Computed values

compound & space group & case & method & remark & result \\
\hline
ZrNbN2 & R-3m & - & PW91 & - & density of states within about 0.2 eV of the Fermi energy 0.376 states/eV per atom; Fermi-surface average of v$_{F}$ 8.074 10⁵ m/s \\
Cr$_{3}$GeN & R-3m & - & PBE & - & enthalpy of formation -0.2 eV/atom \\
Sc$_{4}$YB$_{2}$N$_{7}$ & Cm & - & PBEsol & - & theoretical electronic band gap 0.8 eV \\
Nb$_{2}$VN$_{3}$ & P-6m2 & at 4 gigapascals & LDA & - & theoretical electronic band gap 0.0 eV \\
NaBaSnBiO6 & F-43m & - & PBE & - & cell volume per atom 15 A^3/atom \\
WReO6 & P4/mmm & +1% uniaxial strain along [001] & PBEsol & - & average strain perpendicular to the loading direction -0.069 % \\
B2 nickel monoaluminide & - & at 12 gigapascals & SCAN & - & density of states within about 0.2 eV of the Fermi energy 0.370 states/eV per atom; Fermi-surface average of v$_{F}$ 7.951 10⁵ m/s \\
B$_{6}$N$_{5}$As & R32 & - & GFN1-xTB (tight binding) & - & C13 8.13 GPa; C33 35.13 GPa; C44 8.39 GPa \\
strontium chromium rhenium oxide & Fm-3m & - & revTPSS & doubtful & density of states within about 0.2 eV of the Fermi energy 0.249 states/eV per atom; spin polarization P close to the Fermi level -100 %; largest local magnetic moment (spin contribution) 2.393 μB \\
GaAlS$_{3}$ & R-3c & - & MACE-MPA-0 (machine-learned potential) & - & bulk modulus B 72 GPa \\
WS3 & P4/ncc & - & vdW-DF-C09 & doubtful: it includes the strain energy of another functional's geometry & enthalpy of formation -0.6 eV/atom \\
In$_{4}$SbP$_{3}$ & P-43m & - & PBE & - & lowest ω$_{opt}$(Γ) (< 0 if imaginary) 53.32 cm⁻¹ \\
CsCaHfNbO$_{6}$ & F-43m & - & GW (G₀W₀@PBE) & - & theoretical electronic band gap 3.8 eV \\
V$_{2}$Al$_{5}$ & P4/mbm & under biaxial strain of -0.5% in the (001) plane & PBEsol & - & density of states within about 0.4 eV of the Fermi energy 0.583 states/eV per atom; strain energy 0.628 meV per atom; mean in-plane stress (negative in compression) -1.487 GPa \\
strontium hafnate & P6$_{3}$/mmc & in the SrTiO$_{3}$ lattice & RPBE & - & CBM effective mass 0.49 m0 \\
tetragonal zirconium dihydride & - & at 12 gigapascals & LDA & - & density of states within about 0.2 eV of the Fermi energy 0.154 states/eV per atom; intraband plasma frequency ω$_{p}$ (isotropic average) 4.091 eV; in-plane Drude plasma frequency 4.013 eV; c-axis unscreened plasma energy 4.243 eV; orientation-averaged ρλ product 18.61 10⁻¹⁶ Ω m²; in-plane ρλ product 19.34 10⁻¹⁶ Ω m² \\